Calculated properties

rhombohedral ZnSiSb2(11-20) surface [R3m], 4.3 Å thick layer
functional: PET-OMat-S (machine-learned potential)
surface energy σ: 0.35 J m⁻²

rhombohedral Al4C3(10-11) surface [R-3m], 14.4 Å thick layer
functional: SevenNet-0+D3(BJ) (machine-learned potential)
surface energy σ: 1.89 J m⁻²